ordered CdS0.25Te0.75 (space group Amm2, orthorhombic), tellurium-site arsenic (site 2 of 2), 1-in-12 replacement
functional: r2SCAN+D3(BJ)+SOC
remark: doubtful: it includes the strain energy of another functional's geometry
ΔE_sub: 1.43 eV

ZrTi3Se8 (space group P-3m1)
functional: r2SCAN+D3(BJ)
volume: 22.7 Å3/atom

K5AuCl4 (potassium gold chloride) (space group C2/m, monoclinic)
functional: r2SCAN+D3(BJ)
calculated largest gap near EF: 3.757 eV
calculated HOMO-LUMO gap: 3.757 eV

Fe14AlSi (iron aluminum silicide) (space group P4/mmm, tetragonal), neutral iron vacancy (site 4 of 5), 32-atom supercell
functional: r2SCAN+rVV10
density of states N(E) averaged over approximately EF ± 0.4 eV: 0.590 states/eV per atom
spin polarisation near the Fermi level: -41.39 %
total magnetization of the cell: 69.18 Bohr magnetons
largest atomic spin magnetic moment: 2.878 Bohr magnetons

intermetallic Mg3Pd(11-20) surface (space group P6_3/mmc, hexagonal), t_film = 11.5 Å
functional: HSE
WF: 3.81 eV

Sn4SeS3Te4 (space group Cm, monoclinic)
functional: rVV10
volume: 30.8 Å3/atom

Pt3Ge2 (platinum germanide) (space group Cmcm, orthorhombic), platinum-site rhenium (10-fold site), 1-in-18 replacement
functional: GGA-PBEsol
ΔE_sub: 1.83 eV

intermetallic Mo4Rh5Zn(101) surface (space group P4/mmm, tetragonal), t_film = 10.8 Å
functional: HSE
density of states N(E) averaged over approximately EF ± 0.2 eV: 0.517 states/eV per atom